Simulation summary

[PBEsol] 4H-SiC, Sc_C defect, polytype 4H, h site, charge q = +1, relaxed off-site into a configuration resembling Sc_i–V_C (remark: from a small supercell, whose images affect the defect strongly): scandium–carbon separation for the 3rd to 4th closest C atoms in the combined coordination environment of Sc and its starting site = 2.43 Å, k_stretch(Sc–C) for the 3rd–4th closest C to Sc among those adjacent to it or to its initial site = 2.4 eV/Å², d(Sc–Si) for the 4th–5th nearest Si atoms among those neighbouring Sc or its original site = 2.44 Å, radial force constant for the 4th to 5th shortest Sc–Si contacts (counting Si atoms neighbouring Sc or its unrelaxed site) = 8.5 eV/Å², interatomic distance between Sc and the 6th nearest of the silicon atoms neighboring it or its starting position = 3.06 Å, Sc–Si stretching force constant for the 6th nearest Si among the neighbors of Sc and of its initial site = 0.0 eV/Å²